Simulation summary

OH-terminated amorphous Al2O3 (7.2 OH nm⁻²), reaction [C2H5O]* + MoF6 → F* + [C2H5O]MoF5 at a full inhibitor layer of ethanol (bound by EtOH + OH* → C2H5O* + H2O; 5.4 per nm²), less one molecule per cell,, supercell area of 1.11 nm² by rev-vdW-DF2//r2SCAN+rVV10 (remark: not checked against measurements; from a constrained structure, not a true saddle; one patch of a glass that a learned potential made; the slab has a lower form) -> transition-state energy (relative to the separated reactants) -0.28 eV, activation barrier (from the adsorbed state) 0.43 eV
amorphous Si3N4 with 4.3 NH2 and 4.3 NH per nm², reaction N-H* + Hf(NO3)4 → N-Hf(NO3)3* + HNO3 at a full inhibitor layer of acetic acid (bound by AcOH + NH2* → C2H3O2* + NH3; 4.3 per nm²), 1.16 nm² cell by HSE06-D3(BJ)//r2SCAN+rVV10 (remark: not checked against measurements; from a constrained structure, not a true saddle; its edge-sharing tetrahedra may be unusually reactive; one patch of a glass that a learned potential made; the slab has a lower form) -> transition-state energy (relative to the separated reactants) 0.78 eV, activation barrier (from the adsorbed state) 1.94 eV, shift of the transition-state energy by the inhibitor (inhibited less uninhibited surface, each at its best site) 1.57 eV
OH-terminated amorphous SiO2 (4.1 OH nm⁻²), reaction O-[C4H12NSi]* + HfI4 → O-HfI3* + [C4H12NSi]I at a full inhibitor layer of bis(dimethylamino)dimethylsilane (bound by SiMe2(NMe2)2 + H* → SiC4H12N* + C2H7N; 2.1 per nm²), less one molecule per cell,, supercell area of 1.45 nm² by r2SCAN+rVV10 (remark: not checked against measurements; one patch of a glass that a learned potential made; the reference layer relaxed to a lower form; the slab has a lower form) -> transition-state energy (relative to the separated reactants) 0.92 eV, activation barrier (from the adsorbed state) 1.74 eV, reaction energy (from the separated reactants to the adsorbed products) -0.20 eV, reaction energy (from the separated reactants to the separated products) 0.40 eV
bare Ru(0001) surface, reaction Ru(PhEt)(Et-chd) → Ru(PhEt)* + Et-chd* (Ru(PhEt)(Et-chd) = (1-ethyl-1,4-cyclohexadiene)(ethylbenzene)ruthenium) at a full inhibitor layer of acetylacetone (enol) (bound by Hacac → C5H7O2* + ½ H2; 2.5 per nm²), supercell area of 1.57 nm² by r2SCAN+rVV10 (remark: not checked against measurements; from a constrained structure, not a true saddle; the inhibitors move aside, over an unknown barrier) -> transition-state energy (relative to the separated reactants) 3.11 eV, activation barrier (from the adsorbed state) 4.15 eV, shift of the transition-state energy by the inhibitor (inhibited less uninhibited surface, each at its best site) 5.22 eV
bare W(110) surface, reaction MoCp2H2 → C10H11Mo* + H* (by C-H scission; MoCp2H2 = bis(cyclopentadienyl)dihydridomolybdenum) at a full inhibitor layer of acetic acid (bound by AcOH → C2H3O2* + ½ H2; 7.4 per nm²), supercell area of 1.48 nm² by r2SCAN+rVV10 (remark: not checked against measurements; from a constrained structure, not a true saddle) -> transition-state energy (relative to the separated reactants) 7.72 eV, activation barrier (from the adsorbed state) 8.23 eV
OH-terminated amorphous HfO2 (6.7 OH nm⁻²), reaction O-H* + HfCp2Cl2 → O-Hf(C5H5)2Cl* + HCl (HfCp2Cl2 = dichlorobis(cyclopentadienyl)hafnium) at a full inhibitor layer of acetylacetone (enol) (bound by Hacac + OH* → C5H7O2* + H2O; 3.3 per nm²), supercell area of 1.19 nm² by optB88-vdW//r2SCAN+rVV10 (remark: not checked against measurements; from a constrained structure, not a true saddle; one patch of a glass that a learned potential made) -> transition-state energy (relative to the separated reactants) 2.70 eV, activation barrier (from the adsorbed state) 3.64 eV, shift of the transition-state energy by the inhibitor (inhibited less uninhibited surface, each at its best site) 3.38 eV
clean TiN(100) surface, reaction MoF6 → MoF6* (between the inhibitors) at a full inhibitor layer of aniline (bound by aniline → C6H6N* + ½ H2; 4.5 per nm²), supercell area of 1.78 nm² by rev-vdW-DF2//r2SCAN+rVV10 (remark: not checked against measurements; the top may be a constrained point on the way into the layer) -> transition-state energy (relative to the separated reactants) 0.81 eV